Computed values

orthorhombic La5In3O in Fmmm, #69, substitutional Sn impurity at the In site (9-fold site), 1/12 substitution | DFT (r2SCAN) | near-Fermi-level density of states (DOS, window half-width ≈ 0.4 eV) 0.845 states/eV per atom
monoclinic Ta4Te5S3 in Pm, #6 | DFT-LDA (remark: doubtful: it includes the strain energy of another functional's geometry) | ΔE_f -0.70 eV/atom
Ti2AlC MAX phase in P6_3/mmc, #194, substitutional Au impurity at the Ti site, 1/16 substitution | hybrid DFT (HSE06) | near-Fermi-level density of states (DOS, window half-width ≈ 0.4 eV) 0.350 states/eV per atom
monoclinic MnAsSe4 in C2/m, #12 | PBEsol+DMFT | largest paramagnetic-state d-shell local moment at long times 2.925 Bohr magnetons | max. instantaneous d moment 3.218 Bohr magnetons
Cd7ZnTe8 in P3m1, As substituting for Te (site 3 of 8), 1 in 24 | DFT (r2SCAN) | energy of substitution 1.64 eV
InAl4PAs4 in Cm, (010) surface, 4.0 Å film | DFT-LDA | valence band maximum below the vacuum level 5.73 eV
(010) α-tungsten diphosphide surface, d_slab = 6.3 Å | hybrid DFT (HSE06) (remark: doubtful: it includes the strain energy of another functional's geometry) | γ_surf 2.02 J/m²
trigonal Pd3AgCu3AuIn4 in P3m1, #156 | DFT (PBEsol) (remark: doubtful: the cell and its end members may not have kept one structure) | enthalpy of mixing ΔH_mix from the P3m1 end members Pd3AgCu4In4 and Pd3AgAu4In4 -6.387 meV per atom